According to GGA-PBEsol, Ge_{In} (site 1 of 2) in InCsBr3 (R-3) (substituted fraction x = 1/6) has a substitution energy of 0.84 eV.
According to HSE06+D3(BJ), Te_{Se} in AgSe2NbO7 (Cmcm) (substituted fraction x = 1/8) (remark: doubtful: it includes the strain energy of another functional's geometry) has a substitution energy of -0.70 eV.
At the r2SCAN+rVV10 level, Mn_{Ru} (site 2 of 2) in RuMg3O6 (R-3) (substituted fraction x = 1/4) (remark: doubtful: it includes the strain energy of another functional's geometry) shows a substitution energy of -1.06 eV.
According to GGA-PBEsol, Si_{C} in PbCsCO3F (P-6m2) (substituted fraction x = 1/6) (remark: doubtful: the cell's symmetry or starting geometry may have kept it from a lower structure) has a substitution energy of -1.32 eV.
At the DFT-LDA level, Pb_{Ge} in CdCu2GeSe2Te2 (C2) (substituted fraction x = 1/4) (remark: doubtful: it includes the strain energy of another functional's geometry) shows a substitution energy of 0.40 eV.
According to GGA-PBEsol, Cd_{Sc} (site 2 of 3) in AlSc3Y2N6 (C2) (substituted fraction x = 1/9) has a substitution energy of 5.60 eV.
At the HSE level, Br_{Se} (site 3 of 3) in ordered CdSe0.75Te0.25 (R3m) (substituted fraction x = 1/12) (remark: doubtful: it includes the strain energy of another functional's geometry) shows a substitution energy of 0.79 eV.
At the SevenNet-l3i5 (machine-learned potential) level, Zn_{Mn} in MnSr3N3 (Cmcm) (substituted fraction x = 1/4) shows a substitution energy of 1.11 eV.
According to r2SCAN+SOC, Te_{Sb} (site 5 of 7) in Ga5In2Sb7 (P1) (substituted fraction x = 1/14) (remark: doubtful) has a substitution energy of 0.31 eV.
According to HSE, Ni substituting for Au (site 3 of 4) in Au9CuIn2 (P4/mmm) (1 in 18) has a substitution energy of 0.19 eV.
According to HSE, Ca substituting for Ba (8-fold site) in Ba2TiO4 (P21/c) (1 in 8) has a substitution energy of 0.15 eV.
At the MACE-MPA-0 (machine-learned potential) level, Bi_{Nb} (site 5 of 5) in CrNb5CN5 (Pm) (substituted fraction x = 1/10) (remark: not the ground state) shows a substitution energy of 4.90 eV.